purple plague (AuAl2) (Fm-3m), Cu substituting for Au, 1 in 16 by r2SCAN => energy of substitution 0.85 eV
Al4Li5 (P-3m1, No. 164), Pb_{Al} (next to 4 Al and 10 Li), 1 out of 16 by PBEsol => energy of substitution 0.31 eV
Al2B3N5 (R3m, No. 160), Si_{B} (site 1 of 3), 1 out of 12 by PBE (remark: doubtful: it includes the strain energy of another functional's geometry) => energy of substitution 1.54 eV
InGa2SbAs2 (P3m1), Zn substituting for Ga (next to 1 As and 3 Sb), 1 in 8 by PET-OMat-S (machine-learned potential) => energy of substitution 0.42 eV
delta3-molybdenum mononitride, O_{N} (site 2 of 2), 1 out of 16 by PBE => energy of substitution -1.18 eV
GaAlCu2O4 (P-3m1, No. 164), Hg_{Cu}, 1 out of 8 by PBE => energy of substitution 1.86 eV
Sn2SSe3 (P3m1, No. 156), N_{S}, 1 out of 4 by PBE+D3(BJ) (remark: doubtful) => energy of substitution 3.17 eV
Al4CuIr (R-3m, No. 166), Pt_{Ir}, 1 out of 4 by PBEsol (remark: doubtful: it includes the strain energy of another functional's geometry) => energy of substitution -0.56 eV